Computed values

With PBEsol on r²SCAN geometries, we obtain for an isolated Ni atom dissolved interstitially in an amorphous Si-rich SiN:H dielectric (H atomic fraction 13%) (q = +1, E_F = E_g/2 above the VBM, average of the lowest-energy sites of all cells) (remark: not checked against measurements; the glass is a bond-switching model; the glass settled further in some cells) a solution energy with respect to elemental bulk Ni of 1.42 eV and a solution energy with a gas-phase Ni atom as reference of -4.04 eV.

With DFT-r2SCAN, we obtain for one Ar atom captured by the Si monovacancy in titanium silicide (TiSi2) [Fddd] (Ar neighbors: 5 Ti + 9 Si, incl. vacancy formation energy, μ(Ar) from Ar(g), μ(Si) from elemental Si) (remark: not checked against measurements) a solution energy without ZPE correction of 6.30 eV and a solution energy E_sol including zero-point energy of 6.34 eV.

Calculations on a Bi atom occupying a N lattice site in titanium tantalum nitride (TiTaN2) [I41/amd] (chemically ordered alloy) with PBEsol on r²SCAN geometries (remark: not checked against measurements) yield a heat of solution of bismuth (references: bulk Bi, N2) of 12.27 eV.

With PBEsol on rescaled r²SCAN geometries, we obtain for one I atom captured by the Ti monovacancy in titanium carbide (TiC) [Fm-3m] (iodine absorbed from gaseous I2 at a site bordered by 6 C, counting the cost of creating the vacancy by moving one Ti to its elemental phase) (remark: not checked against measurements) a solution energy without ZPE correction of 9.39 eV and an energy of solution corrected for zero-point vibrations using r2SCAN frequencies of 9.41 eV.

With rev-vdW-DF2 on r²SCAN+rVV10 geometries, we obtain for one H2 molecule in amorphous La2Si2O7 (at one cell's lowest site, centred 2.39 Å from the nearest atom of the undisturbed glass, closest contact H to O 2.21 Å) (remark: not checked against measurements; a learned potential made the glass) an E_sol (vs. free gas, < 0 if bound) of 0.15 eV.

With RPBE on r²SCAN geometries, we obtain for a Be atom occupying a vanadium lattice site in vanadium nitride (V2N) [P-31m] (remark: not checked against measurements) a dissolution energy of Be with elemental bulk Be and V as reference states of 1.71 eV.

Calculations on an extra Sr atom in amorphous Ta2O5 (charge +2, Fermi level at mid-gap, mean over cells' lowest sites) with HSE06 on r²SCAN geometries (remark: not checked against measurements; a learned potential made the glass) yield a solution energy with a gas-phase Sr atom as reference of -7.71 eV.

Calculations on a Hf atom occupying a Ti lattice site in titanium nitride (Ti2N) [P42/mnm] with RPBE on r²SCAN geometries (remark: not checked against measurements) yield a dissolution energy of Hf with elemental bulk Hf and Ti as reference states of 0.46 eV.

Calculations on a Li atom occupying a Rh lattice site in rhodium silicide (RhSi) [Pnma] (Δμ_i ≤ 0 and vacancy E_f ≥ 0 as the only bounds on the rich limits, no limits from other compounds) with RPBE on r²SCAN geometries (remark: not checked against measurements) yield a solution energy of Li under Rh-rich conditions, relative to bulk Li of 1.55 eV and a solution energy of Li under Si-rich conditions, relative to bulk Li of -0.03 eV.

With DD-PBE0 on r²SCAN geometries, we obtain for an extra Ni atom in H-free amorphous silicon oxycarbide with 9% C (q = -1, E_F = E_g/2 above the VBM, average of the lowest-energy sites of all cells) (remark: not checked against measurements; the glass is a bond-switching model) a solution energy with a gas-phase Ni atom as reference of -0.33 eV.

With PBEsol on r²SCAN geometries, we obtain for a Fe atom occupying a Ni lattice site in nickel silicide (Ni3Si) [Pm-3m] (remark: not checked against measurements) a dissolution energy of Fe with elemental bulk Fe and Ni as reference states of 0.61 eV.

Calculations on one Y atom dissolved in the fluorosilicate dielectric (SiOF) with 7% F (q = +1, E_F = E_g/2 above the VBM, average of the lowest-energy sites of all cells) with DFT-r2SCAN (remark: not checked against measurements; the glass is a bond-switching model) yield a solution energy with respect to elemental bulk Y of -1.30 eV and a solution energy with a gas-phase Y atom as reference of -5.41 eV.

Calculations on a Zn atom occupying an Al lattice site in Rh-Al compound RhAl [Pm-3m] with optB86b-vdW on r²SCAN geometries (remark: not checked against measurements) yield a dissolution energy of Zn with elemental bulk Zn and Al as reference states of 0.80 eV.

Calculations on a Hf atom occupying a Zr lattice site in zirconium nitride (ZrN) [Fm-3m] (Δμ_i ≤ 0 and vacancy E_f ≥ 0 as the only bounds on the rich limits, no limits from other compounds) with DFT-r2SCAN (remark: not checked against measurements) yield a solution energy of Hf under Zr-rich conditions, relative to bulk Hf of -0.32 eV and a solution energy of Hf under N-rich conditions, relative to bulk Hf of -2.54 eV.

With RPBE on r²SCAN geometries, we obtain for Pt on N's site in VN [P-6m2] (remark: not checked against measurements; may not be converged with the cell's size) a heat of solution of platinum (references: bulk Pt, N2) of 8.84 eV.

With DFT-r2SCAN, we obtain for an extra Ir atom in amorphous SiOCN with 11% H (charge -1, Fermi level at mid-gap, mean over cells' lowest sites) (remark: not checked against measurements; the glass is a bond-switching model) a solution energy with respect to elemental bulk Ir of 2.82 eV and a solution energy with a gas-phase Ir atom as reference of -4.28 eV.